Computed values

According to r2SCAN+rVV10, Sn adatom on free-standing monolayer h-BN has a favored charge state with the Fermi energy at the gap centre of 0.00 e.
According to transition-state theory on ωB97M-V//r2SCAN+rVV10, tricarbonyl(cycloheptatriene)molybdenum adsorbed on a full inhibitor layer of ethanol (bound by EtOH + OH* → C2H5O* + H2O; 5.4 per nm²), less one molecule per cell, on amorphous Al2O3 with 7.2 OH per nm² (1.11 nm² cell, gas at 10 Pa) (remark: not checked against measurements; one patch of a glass that a learned potential made; the slab has a lower form; with estimated vibrations) has a log10(θ) at adsorption-desorption equilibrium for the intact molecule, 250 °C, reactions ignored of -5.7.
According to LAK on r2SCAN geometries, a Ga atom (bonded to 5 O; 3.83 Å from the defect) at an O vacancy holding one H (charge +1; as H on metal; the missing O was bonded to 3 In; nearest metals In at 1.9 Å, In at 2.2 Å, In at 2.3 Å, Ga at 2.9 Å and Ga at 3.5 Å) in amorphous InGaZnO4 generated with a cooling rate of 3 K/ps (remark: such values missed their lab check; a learned potential made the glass) has a ⁷¹Ga quadrupolar coupling constant C_Q of 4.9 MHz.
According to DD-PBE0, N_O in amorphous In-Ga-Zn-O (In:Ga:Zn = 4:1:1) (mean across sites) (remark: a learned potential made the glass; not checked against measurements, and a related check on crystals missed; a single hole may be bound too weakly) has a donor ionization energy (0/1+) of 0.86 eV, a (1−/0) charge transition level below the CBM of 0.73 eV, a (0/1+) charge transition level above the VBM of 2.10 eV and an acceptor ionization energy (1−/0) of 2.25 eV.
At the hybrid DFT (HSE06) level, Si on Hf's site in monoclinic HfO2 (P21/c) (net spin 0 μB at charge 0 and 1 μB at charge -1, in a metastable form at charge 0) shows an acceptor ionization energy (1−/0) of 4.70 eV and a (1−/0) charge transition level below the CBM of 1.02 eV.
At the r2SCAN-D4//PBE0-D3(BJ) level, the gas-phase reaction HfCl3(StBu) → HfCl3 + StBu (remark: not checked against measurements) shows a bond dissociation enthalpy, ΔH_298 of 371.5 kJ mol⁻¹.
At the ωB97M-V//ωB97X-D3(BJ) level, the In⁻ + OH channel in DEA to In(OH) in the gas phase (remark: not checked against measurements; an atom's spin-orbit lowering may be too small) shows a thermochemical onset at 0 K of 3.76 eV.
According to harmonic transition-state theory on optB88-vdW//rev-vdW-DF2, loss of a C atom from CCCC* to the Co/Si-terminated CoSi(100) surface, leaving CCC* + C* (remark: the same calculation in rev-vdW-DF2 missed its lab check on barriers; the surface itself rearranges) has a log10 of the forward rate constant in s⁻¹ at 200 °C of 1.7, a log10 of the forward rate constant in s⁻¹ at 300 °C of 3.5, a log10 of the forward rate constant in s⁻¹ at 400 °C of 4.8 and a log10 of the backward rate constant in site⁻¹ s⁻¹ at 300 °C and unit coverages of 7.9.
According to r2SCAN+rVV10 on rescaled rev-vdW-DF2 geometries, a single I_Si defect 4.4 Å beneath the Si-terminated t-MoSi2(112) surface (remark: the same calculation in rev-vdW-DF2 missed its lab check on pure metals) has a substitutional formation energy E_f (μ_I from gaseous HI minus 1/2 H2, μ_Si from bulk solid Si) of 4.14 eV.
At the r2SCAN+rVV10 level, the etch step (*O)3SiF + HF(g) + iPrOH(g) → (*O)2SiF2 + *OH + CH3(CH(CH3)(OH))(g) (HF breaking the Si-O back bond, with iPrOH as the proton's relay) on amorphous SiO2 with a surface OH density of 4.1 nm⁻² (1.45 nm² slab cell, reaction at the Si with starting bonds of 1.58 Å to F and 1.60, 1.61 and 1.63 Å to O, of which the 1.61 Å one is cleaved) (remark: one patch of a glass that a learned potential made; one site of one small amorphous model; the reference surface relaxed to a lower form; the surface is metastable, as it has a lower form) shows a ΔE_ZPE, adsorbed reactant to TS of 0.02 eV, a zero-point energy correction to the TS energy with respect to the isolated reactants of 0.15 eV, a zero-point energy correction to the co-adsorption energy of the two reactant molecules of 0.13 eV and a change in zero-point energy from isolated reactants to isolated products of 0.08 eV.
According to PBEsol + Landauer transport, the Ir (fcc)/MoSi2 (C11b) interface in the (111)/(110) orientation (listed bottom to top, 3:1 surface-cell match, strain ≤ 2.2%, close-packed rows parallel) (remark: the same calculation in r2SCAN missed its lab check on sharp joins of pure metals; an idealized interface; sensitive to the cell, as the crystal has few channels) has an area-specific resistance of 12.1 fΩ m², a R̄ (incident from bottom Ir) of 96.9 %, a mean electron reflection probability, upper MoSi2 side of 50.7 % and a specific Landauer conductance (per unit area) of 0.06093 ×10¹⁵ S/m².
According to r2SCAN ΔSCF on r2SCAN+rVV10 geometries, a surface Si atom (bonded to 4 Ni and Si, and to Cl and Hf of the adsorbate; 0.1 Å below the adsorbate-free surface's top heavy atom) beside intact adsorbed HfCl4 on pristine (010) facet of Pnma NiSi (smallest lattice constant b) (adsorbed at a surface density of 0.89 × 10¹⁴ per cm²) (remark: its lab check passed, but had no case like this; the thin slab distorts; the surface is metastable, as it has a lower form) has a Si 2p3/2 binding energy (referenced to the Fermi level, calibrated to one measured line) of 100.23 eV, a Si 2p3/2 binding energy shift relative to the substrate peak of 0.66 eV, an initial-state part of BE(Si 2p3/2) − BE(substrate Si 2p3/2) of 0.60 eV and a Si 2p3/2 XPS shift due to final-state effects, measured from the substrate's own peak of 0.06 eV.
At the r2SCAN+rVV10//rev-vdW-DF2 level, AlCl3 adsorbed on the Cl-precovered (7.5 nm⁻²), Al/Ni-terminated NiAl(110) surface (lateral cell area: 0.94 nm²) (remark: the same calculation in rev-vdW-DF2 missed its lab check on clean surfaces; the layer rearranges into a higher form than its reference, and a lower one may exist; an adsorbed state may be short-lived) shows an adsorption energy ΔE_ads (exothermic negative) of -0.63 eV and an adsorption energy relative to that on the clean surface (positive = destabilized) of 1.20 eV.
At the r2SCAN+rVV10//rev-vdW-DF2 level, the elementary step AlH(CH3)2Cl* + Rh(CO)2* → Al(CH3)2Cl* + RhH(CO)2* on Al/Rh-terminated RhAl(110) (remark: this method puts whole depositions too far uphill; a bond is so stretched that an adsorbate may be little more than its pieces) shows a ΔE_rxn (species adsorbed separately) of 0.53 eV.
According to r2SCAN with HSE06 band edges, Hf replacing B in zinc blende boron monophosphide (F-43m) (remark: spin-orbit coupling matters here, and is left out; less sure for a partly filled d or f shell; this method missed its lab check) has a (0/1+) charge transition level above the VBM of 1.64 eV and a donor ionization energy (0/1+) of 0.32 eV.
According to r2SCAN + a Boltzmann size-effect model, orthorhombic MgAlSi (Pnma) (J ∥ [1-10] on (110), single crystal, Fuchs-Sondheimer-type diffuse surfaces with p = 0) (remark: not checked against measurements; its bulk resistivity comes from a calculation that missed its lab check) has a line resistivity at 295 K (5 nm CD, aspect ratio 1) of 109 μΩ-cm, a line resistivity at 295 K (10 nm CD, aspect ratio 1) of 68.6 μΩ-cm and a line resistivity at 295 K (20 nm CD, aspect ratio 1) of 47.9 μΩ-cm.
According to ωB97M(2) with measured sublimation enthalpies, the reaction MoCp(CO)2(NO)(g) + 14/5 CH3OH(g) → Mo(s) + 3/5 CpH(g) + 29/5 HCHO(g) + HCN(g) (remark: the same calculation in ωB97M-V missed its lab check) has a ΔrH(298 K) of 4.16 eV.
According to RPBE at r2SCAN's lattice, substitutional B paired with substitutional Ga in elemental silicon (charge 0, C3v symmetry, local vibrational mode: the only one, 2-fold degenerate) (remark: the structure may be metastable in r2SCAN; the ground state's spin is unsure; the structure changed as it relaxed) has a harmonic vibrational frequency (64-site supercell, single k-point) of 654 1/cm.
According to hybrid DFT (HSE06), a Si vacancy in beta-trisilicon tetranitride (net magnetization 0 μB (q = -2), 1 μB (q = -3)) (remark: a lower electronic state was found; other motions may carry the capture; one vibration describes it poorly; such barriers missed their lab check, and real ones can be far lower) has an Eb (Marcus), hole capture, q = -3 of 0.01 eV.
At the DFT (PBEsol) level, vacancy-mediated Mo diffusion on the Ta sublattice in α-elemental tantalum (path: the lowest for long-range travel) (remark: this method missed its lab check) shows a pressure derivative of the migration barrier, dE_m/dP of 0.9 Å^3, a biaxial strain sensitivity of the activation energy for migration, (110) plane, tension positive, signed minimum over orientations of -28 meV/%, a dE_m/dε for in-plane biaxial strain, (110) plane (ε > 0 in tension, max. over orientations) of 6 meV/% and a strain sensitivity of the diffusion (migration) barrier, ∂Em/∂ε, uniaxial stress along [100], tension positive of -3 meV/%.
At the B2GP-PLYP-D3(BJ)//ωB97X-D3(BJ) level, the gas-phase dissociative ionization e⁻ + NbO2Br → NbOBr⁺ + O + 2 e⁻ (remark: not checked against measurements) shows a thermochemical onset at 0 K of 14.60 eV.
At the rev-vdW-DF2 level, the elementary step *Si(CH3)3(OC(CH3)(CHC(CH3)(O))) → *Si(CH3)2(OC(CH3)(CHC(CH3)(O))) + *CH3 over Ir(111) (remark: not checked against measurements) shows a ΔE_rxn (species adsorbed separately) of -0.77 eV.
According to hybrid DFT (HSE06), oxygen vacancy with 2 incorporated fluorine atoms near the interface of amorphous HfO2 on amorphous InGaZnO4 (d_int = 6.3 Å (in a-InGaZnO4, from interface #1)) (remark: one site in one model; a nearby site is lower; a lower state of another sort isn't counted; a lower structure may be missing; not checked against measurements) has a ΔE of the passivation reaction with F2 molecules as reference, EF = midgap of a-InGaZnO4 (ΔE < 0 exothermic) of -4.91 eV and an E_pass for passivation with 2 HF molecules and H2 evolution, negative if exothermic, EF = midgap of amorphous InGaZnO4 of 0.90 eV.
According to ωB97M-V//r2SCAN+rVV10, the reaction Y* + 3 F* + 3 Ga(NMe2)3(g) → Y vacancy + Y(NMe2)3(g) + 3 GaF(NMe2)2(g) at a top Y atom (originally bonded to 8 F) on YF3(010) (1.66 nm² cell) (remark: r2SCAN+rVV10 missed its lab check on which materials etch) has an energy of the overall reaction per atom removed of 8.99 eV.